{"formula": "LaLuO3", "sg": "P21/m", "case": "(010) surface, 7.5 Å film", "xc": "r2SCAN", "remark": "doubtful: the cells may differ in a second way, such as a distortion that only some of them made, so their differences needn't come from the stated change", "mean distance to the nearest neighbour [Å]": 2.189, "distance between the film's outermost nuclei [Å]": 6.154, "shortest distance between two atoms [Å]": 2.059}
{"formula": "(110)-oriented Heusler LiPd2Ge surface", "case": "d_slab = 10.6 Å", "xc": "r2SCAN", "mean distance to the nearest neighbour [Å]": 2.557, "distance between the film's outermost nuclei [Å]": 9.276, "shortest distance between two atoms [Å]": 2.492}